First-principles data

the gas-phase ligand exchange Rh(C2H4)2(acac) + AlCl3 → Rh(C2H4)2Cl + Al(acac)Cl2 (acac: acetylacetonate) was studied in ωB97X-D3(BJ), where its transition-state entropy at 298 K and 1 bar (relative to the separated reactants, singlet path, step 2 of 2) equals -189.5 J/(mol K) and its zero-point contribution to the transition-state enthalpy (relative to the separated reactants, singlet path, step 2 of 2) equals 5.4 kJ/mol.
Within r2SCAN, an H atom (neighbours Zn at 1.72 Å (which has 4 O), In at 2.05 Å (4 O); nearest O at 2.79 and 2.85 Å) at an O vacancy holding two H (charge 0; as two H on metals; the missing O was bonded to 2 In and 1 Zn; nearest metals Zn at 1.9 Å, In at 2.2 Å, In at 2.4 Å, Zn at 3.2 Å and In at 3.4 Å) in amorphous In-Zn oxide (In:Zn = 5:1) (remark: such values missed their lab check, which had only other elements; a learned potential made the glass; the structure isn't a minimum in HSE06) is found to have a quadrupole coupling C_Q of ²H of 0.039 MHz and a field-gradient asymmetry η of 0.60.
An ordered monolayer of the alkene C8H7F9 (Si-H* + R-CH=CH2 → Si-CH2CH2R*, R = 1H,1H,2H,2H-perfluorohexyl) on Si(111) surface whose outermost atoms are each bonded to one terminal H was studied in rev-vdW-DF2 (remark: this kind of calculation missed its lab check), where its packing density with the lowest energy per molecule (out of 2.23, 2.61 and 3.13) equals 2.23 molecules/nm².
Within r²SCAN + Landauer transport, silver at a Σ13 (510)[001] symmetrical tilt grain boundary in body-centered cubic molybdenum (substituting for Mo, 1.32 solute atoms per nm²) (remark: this method missed its lab check on pure metals' clean boundaries; may not be converged) is found to have a specific resistance added to the clean boundary's of 0.215 fΩ m², a specific resistance of 0.803 fΩ m², a mean electron reflection probability of 49.8 % and a Landauer conductance per area of 0.6195 ×10¹⁵ S/m².
The reaction O-InMe2* + N2O → O-InMe(OMe)* + N2 (oxidant's insertion; following O-H* + InMe3 → O-InMe2* + CH4; the grafted In is bonded to one O and one OH of the surface) on α-cristobalite SiO₂(101) surface with 4.9 single silanol groups/nm² (1.63 nm² cell) was studied in r²SCAN+rVV10 (remark: not checked against measurements), where its adsorption energy before reaction (negative if bound) equals -0.29 eV, its reaction energy (from the separated reactants to the separated products) equals -2.61 eV, its reaction energy (from the separated reactants to the adsorbed products, before desorption) equals -2.78 eV and its desorption energy of the gaseous product equals 0.17 eV.
Within HSE06, an O vacancy with added S near the interface of amorphous Al2O3 on amorphous InGaZnO4 (2.4 Å into the amorphous InGaZnO4 from interface 1) (remark: one site in one model; the passivant doesn't stay bonded at the defect; this method missed its lab check) is found to have an isotropic S-33 hyperfine coupling of the atom with the most spin (charge state +5) of 37.9 MHz.
One CO molecule in amorphous phase of GeS₂ was studied in PBE0-D3(BJ) on r²SCAN+rVV10 geometries (remark: not checked against measurements; a learned potential made the glass), where its solution energy at the lowest site (from the free gas, negative if bound, median over 5 cells) equals -0.28 eV.
Within LAK on r²SCAN geometries, an In atom (bonded to 6 O at 2.15 to 2.28 Å) in amorphous In-Ga-Zn-O (In:Ga:Zn = 1:3:6) (defect-free, quenched sample 5) (remark: such values missed their lab check, which had only other elements; a learned potential made the glass) is found to have a quadrupole coupling C_Q of ¹¹⁵In of 112 MHz.
Within optB86b-vdW on r²SCAN geometries, a substitutional Ir impurity at the Ni site (IrNi) in NiSi₂ (space group Fm-3m) (rich limits set by the pure elements or spontaneous vacancies, ignoring other compounds) (remark: not checked against measurements) is found to have a solution energy (Ni-rich, Ir from bulk Ir) of -0.58 eV and a solution energy (Si-rich, Ir from bulk Ir) of -1.57 eV.
the reaction 8 ZrCpCl3(g) + SiCl4(g) + 20/3 H2(g) → ZrSi(s) + 7 ZrCl4(g) + 20/3 C2H4(g) + 40/3 C2H2(g) was studied in RPBE//rev-vdW-DF2 (remark: this method missed its lab check, putting depositions too far uphill), where its electronic reaction energy equals 29.31 eV, its reaction free energy with each gas at 1 bar (200 °C) equals 18.61 eV, its reaction free energy with each gas at 1 bar (300 °C) equals 16.48 eV and its reaction free energy with each gas at 1 bar (400 °C) equals 14.37 eV.
Within HSE06, a substitutional Pb impurity at the Zn site (PbZn) in wurtzite ZnO (charge +1, spin 1/2, about C3v symmetry, nucleus: O with 4 Zn at 1.98 to 2.02 Å, 3.16 Å from the atom with the most spin) is found to have a principal ¹⁷O hyperfine value (smallest in size) of -1.54 MHz, a principal ¹⁷O hyperfine value (middle in size) of -1.54 MHz, a principal ¹⁷O hyperfine value (largest in size) of -6.80 MHz and a core-polarization part of the isotropic ¹⁷O hyperfine coupling of 1.20 MHz.
An ordered monolayer of the phosphonic acid C8H19O3P (R-PO(OH)2 → RPO3H* + ½ H2, R = octyl) on adsorbate-free TiC(100) (3.57 molecules per nm², 1 per cell) was studied in rev-vdW-DF2, where its number of gauche bonds in the tails equals 0 per cell, its mean number of bonds to the surface equals 2 per molecule and its mean bond length from the molecule's O to the surface's Ti equals 2.06 Å.
A complex of the N vacancy and a substitutional Ge impurity at the Al site (VN–GeAl) in wurtzite AlN (space group P6₃mc) (net spin 0 μB at charge 0 and 1 μB at charge -1, in a metastable form at charge 0) was studied in DD-r²SCAN + one-dimensional multiphonon theory with HSE06 coupling (remark: one charge is never the lowest (negative U); from an extrapolated curve; other routes probably dominate; such values missed their lab check badly, and real capture can be far faster), where its direct multiphonon capture cross-section at 300 K (electron capture at charge 0) equals 1.6e-18 cm².
a single Mg adatom on W(211) was studied in RPBE (remark: the same calculation in r2SCAN+rVV10 missed its lab check on metal adatoms), where its adsorption energy from the free atom (negative if bound) equals -2.158 eV.
Within RPBE on r²SCAN geometries, interstitial Ir (Irᵢ) in W₂C (space group P-31m) (remark: not checked against measurements) is found to have a solution energy (against bulk Ir) of 4.85 eV.
Within HISS + transition-state theory with r²SCAN prefactors, interstitial Cl in amorphous In-Ga-Zn oxide (In:Ga:Zn = 2:2:1) (mean over sites) (remark: a learned potential made the glass; not checked against measurements; a lower hop is often missed; one hop doesn't show how mobile it is) is found to have a log10 of the lowest-barrier hop's rate per second (charge -1, Cl moves to another place, at 100 °C) of -7.5, a log10 of the lowest-barrier hop's rate per second (charge -1, Cl moves to another place, at 250 °C) of -1.8 and a log10 of the lowest-barrier hop's rate per second (charge -1, Cl moves to another place, at 400 °C) of 1.4.
Within PBE0-D3(BJ)//ωB97X-D3(BJ), the gas-phase dissociative ionization e⁻ + Mg(EtCp)(OH) → Mg(OH)⁺ + EtCp + 2 e⁻ (remark: not checked against measurements) is found to have a thermochemical threshold energy at 0 K of 10.85 eV.
An O atom (neighbours Ga at 1.87 Å (which has 4 O), Ga at 1.89 Å (5 O), Ga at 1.99 Å (5 O)) in non-crystalline In-Ga oxide of metal composition In:Ga = 1:5 (defect-free, quenched sample 5) was studied in LAK ΔSCF on r²SCAN geometries (remark: not checked against measurements; a learned potential made the glass), where its core-level O 1s binding-energy shift (relative to its element's mean in the defect-free film) equals -0.11 eV.
Interstitial Ru (Ruᵢ) in Zn₄SeS₃ (space group P-43m) (an ordered alloy) was studied in r²SCAN with HSE06 band edges (remark: a lower state may be missing; less sure for a partly filled d or f shell; the host's gap may be too narrow), where its transition level above valence band (+2/+1) equals 1.27 eV, its transition level below conduction band (+2/+1) equals 1.77 eV, its transition level above valence band (+1/0) equals 1.99 eV, its transition level below conduction band (+1/0) equals 1.04 eV, its transition level above valence band (0/-1) equals 2.83 eV and its transition level below conduction band (0/-1) equals 0.21 eV.
Within PBEsol on rescaled r²SCAN geometries, a free-standing 3.12 nm thick (001) film of WSi2 (space group I4/mmm) (24 atomic layers, both faces Si-terminated and cut 1.29 Å above the next W layer) (remark: not checked against measurements) is found to have an excess energy over the bulk crystal (0 K) of 0.151 eV/atom and an excess energy per nominal surface area (0 K) of 2.82 J/m².
near-interfacial V_O defect with one S atom added, a-SiO₂ on a-InGaZnO₄ (6.4 Å into the amorphous InGaZnO4 from interface 1) was studied in HSE06 (remark: one site in one model), where its net spin moment (charge state +3) equals 1 μB, its length of the S atom's shortest bond, to O (charge state +3) equals 1.542 Å, its intrinsic atomic orbital (IAO) charge of the S atom (charge state +3) equals 0.62 e and its largest Hirshfeld spin of one atom, on S (charge state +3) equals 0.53 μB.
The reaction Ge-O + CH3OH → Ge-OCH3 + H-O of one molecule with one Ge-O bond in amorphous phase of GeO₂ (at one 1.77 Å bond picked for a low product, with the attacked Ge bonded to 4 O, and the leaving O to 2 Ge at an angle of 111° to the bond) was studied in r²SCAN on r²SCAN+rVV10 geometries (remark: not checked against measurements; a learned potential made the glass; other bonds change too), where its energy of the molecule beside the bond before it reacts (relative to the free gas and the empty glass) equals -0.71 eV.
Within HSE06 ΔSCF on r²SCAN+rVV10 geometries, an O atom (bonded to C, and to Si of the surface) of intact adsorbed hexafluoroacetylacetone (enol) on amorphous Si₂N₂O surface with NH₂, OH and NH densities of 1.7, 3.4 and 3.4 nm⁻², respectively (coverage 0.85 per nm²) (remark: not checked against measurements; one small patch, and a learned potential made the glass; the surface is metastable, as it has a lower form; at best metastable, as a reacted form is lower) is found to have a core-level O 1s binding-energy shift (relative to O bonded to C in gaseous Hhfac) of -1.67 eV.
Within harmonic transition-state theory on optB88-vdW//rev-vdW-DF2, SiH₃N(CH₃)₂* → N(CH₃)₂* + SiH₃* on C54-TiSi₂(111) (Si-terminated) with 13.2 F/nm² preadsorbed (1.36 nm² cell) (remark: the same calculation in rev-vdW-DF2 missed its lab check on clean surfaces' barriers; the layer has a lower arrangement that the search missed; the barrier may be too high, as the path starts above the reactants' lowest state; the surface itself rearranges; counts from the reactant's rearranged layer; the top may be too high, as its layer is in a higher form than the reactant's; the search may have missed a lower arrangement of the layer; may include a further rebuilding of the surface; the layer is metastable; any barrier to entering the layer is left out; may be too fast, as any rise to the separated fragments isn't counted) is found to have a log10 of the reaction probability per collision from the gas (300 °C, if the layer doesn't block it) of -6.5.
Within r2SCAN, Rh on Ga's site in zinc-blende GaP (space group F-43m) (net spin 2 μB at charge 0 and 3 μB at charge -1, in a metastable form at charge 0) (remark: this method missed its lab check) is found to have a transition level above valence band (0/-1) of 0.78 eV and a transition level below conduction band (0/-1) of 1.07 eV.
Within PBEsol, an uncharged 180° domain wall in an SnS-type monolayer of Pb2STe (Pb and S above, Pb and Te below) (started on a row with a lower metal, two walls per 6 cells) (remark: not checked against measurements; the wall may be at a saddle, and functionals differ widely) is found to have a wall energy (negative if stripes are preferred) of 15.00 meV/Å and a peak polar displacement between the walls as a share of the uniform layer's of 1.01.
Within PBE0-D3(BJ)//ωB97X-D3(BJ), SiCl(CH₂CH₃)₂(CH₃) + Zn(C₂H₅)₂ → SiCl(CH₂CH₃)₃ + Zn(C₂H₅)(CH₃) (gas-phase ligand exchange) (remark: not checked against measurements; a lower saddle may exist) is found to have an activation enthalpy at 298 K (from separated reactants, singlet path) of 166.2 kJ/mol.
the reaction 2 Co(iPr-amd)2(g) + SiH2I2(g) → Co2Si(s) + 2 HiPr-amd(g) + 2 CH3CH(CH3)NCCH2(g) + 2 CH3CN(g) + C2H4(g) + 2 H2(g) + 2 HI(g) (HiPr-amd: N,N'-diisopropylacetamidine, iPr-amd: N,N'-diisopropylacetamidinate) was studied in r²SCAN+rVV10//rev-vdW-DF2 (remark: this method missed its lab check, putting depositions too far uphill), where its electronic reaction energy equals 6.30 eV, its reaction free energy with each gas at 1 bar (200 °C) equals -0.81 eV, its reaction free energy with each gas at 1 bar (300 °C) equals -2.10 eV and its reaction free energy with each gas at 1 bar (400 °C) equals -3.38 eV.
Within HSE06, interstitial W (Wᵢ) in rhombohedral AlLaO₃ (space group R-3c) (remark: the guest may have taken a host atom's site) is found to have a distance from the W atom to its nearest neighbour, O (charge +6) of 1.81 Å, a distance from the W atom to its nearest neighbour, O (charge +5) of 1.89 Å and a distance from the W atom to its nearest neighbour, O (charge +4) of 1.95 Å.
An ordered monolayer of the thiol C12H26S (R-SH → RS* + ½ H2, R = dodecyl) on bare WC(0001), ending in W (3.9 molecules per nm², 2 per cell) was studied in rev-vdW-DF2 (remark: this kind of calculation missed its lab check; such tilts were far too large), where its mean tilt of the tails from the surface normal equals 44 degrees.
Pd in place of one Mo atom 1.5 Å below the Si-terminated Mo3Si(110) surface (Pd relaxes off the site) was studied in r²SCAN+rVV10 on rescaled rev-vdW-DF2 geometries (remark: the same calculation in rev-vdW-DF2 missed its lab check on pure metals), where its substitution energy (Pd taken from solid Pd, Mo returned to solid Mo) equals 0.83 eV and its segregation energy (from the like site 4.1 Å deep, negative if this site is favored) equals -0.57 eV.
Within r2SCAN, the fcc Ir Σ5(001) twist GB with Ti solute (1.35 solute atoms per nm²) (remark: this method missed its lab check) is found to have a segregation energy from its most stable site in bulk Ir (negative if bound) (most stable site) of -0.19 eV.